When BaSrCd<sub>2</sub>Zn<sub>2</sub>N<sub>4</sub> (#38) is calculated with PET-MAD-S 1.6 (machine-learned potential), the V/N is 18 A^3/atom.